Simulation summary

| Formula | System | Functional | Remark | Result |
|---|---|---|---|---|
| Te–Xe pair (neutral atoms, isolated) | lowest electronic state found, relative to the separate atoms | scalar-relativistic Hartree-Fock | not checked against measurements | interatomic potential energy U(r) at r = 1.4 Å 78.81 eV; interatomic potential energy U(r) at r = 1.5 Å 56.22 eV; interatomic potential energy U(r) at r = 1.6 Å 40.05 eV; interatomic potential energy U(r) at r = 1.8 Å 20.21 eV; interatomic potential energy U(r) at r = 2 Å 10.27 eV; interatomic potential energy U(r) at r = 2.2 Å 5.457 eV |
| Mn–Ir pair (neutral atoms, isolated) | lowest electronic state found, relative to the separate atoms | scalar-relativistic CCSD(T) | not checked against measurements | interatomic potential energy U(r) at r = 0.3 Å 10571.6 eV; interatomic potential energy U(r) at r = 0.35 Å 7017.6 eV |
| Ti–La pair (neutral atoms, isolated) | lowest electronic state found, relative to the separate atoms | scalar-relativistic MP2 | not checked against measurements; less sure, as one determinant describes the pair poorly | interatomic potential energy U(r) at r = 1.8 Å 2.107 eV; interatomic potential energy U(r) at r = 2 Å -0.621 eV; interatomic potential energy U(r) at r = 2.2 Å -1.002 eV |
| Kr–Ag pair (neutral atoms, isolated) | lowest electronic state found, relative to the separate atoms | scalar-relativistic LDA | not checked against measurements | interatomic potential energy U(r) at r = 2.2 Å 0.836 eV; interatomic potential energy U(r) at r = 2.4 Å 0.224 eV; interatomic potential energy U(r) at r = 2.6 Å -0.019 eV; interatomic potential energy U(r) at r = 2.8 Å -0.106 eV; interatomic potential energy U(r) at r = 3 Å -0.126 eV |
| an isolated pair of neutral Fe and Sb atoms | lowest electronic state found, relative to the separate atoms | scalar-relativistic PBE0 | not checked against measurements | interatomic potential energy U(r) at r = 0.7 Å 631.8 eV; interatomic potential energy U(r) at r = 0.8 Å 389.9 eV; interatomic potential energy U(r) at r = 0.9 Å 249.8 eV; interatomic potential energy U(r) at r = 1 Å 161.4 eV; interatomic potential energy U(r) at r = 1.1 Å 103.4 eV; interatomic potential energy U(r) at r = 1.2 Å 66.79 eV |
| Ru–Cs pair (neutral atoms, isolated) | lowest electronic state found, relative to the separate atoms | scalar-relativistic PBE0 | not checked against measurements | interatomic potential energy U(r) at r = 0.35 Å 8989.0 eV; interatomic potential energy U(r) at r = 0.4 Å 6212.6 eV; interatomic potential energy U(r) at r = 0.45 Å 4490.4 eV; interatomic potential energy U(r) at r = 0.5 Å 3333.5 eV; interatomic potential energy U(r) at r = 0.6 Å 1895.8 eV; interatomic potential energy U(r) at r = 0.7 Å 1097.2 eV |
| Mn–Cs pair (neutral atoms, isolated) | lowest electronic state found, relative to the separate atoms | scalar-relativistic PBE0 | not checked against measurements | interatomic potential energy U(r) at r = 2.2 Å 2.367 eV; interatomic potential energy U(r) at r = 2.4 Å 1.462 eV; interatomic potential energy U(r) at r = 2.6 Å 0.910 eV; interatomic potential energy U(r) at r = 2.8 Å 0.557 eV; interatomic potential energy U(r) at r = 3 Å 0.343 eV; interatomic potential energy U(r) at r = 3.25 Å 0.216 eV |
| an isolated pair of neutral Mg and Ti atoms | lowest electronic state found, relative to the separate atoms | scalar-relativistic LDA | not checked against measurements | interatomic potential energy U(r) at r = 0.15 Å 9336.4 eV; interatomic potential energy U(r) at r = 0.2 Å 5339.8 eV; interatomic potential energy U(r) at r = 0.25 Å 3347.9 eV; interatomic potential energy U(r) at r = 0.3 Å 2269.0 eV; interatomic potential energy U(r) at r = 0.35 Å 1615.7 eV; interatomic potential energy U(r) at r = 0.4 Å 1134.5 eV |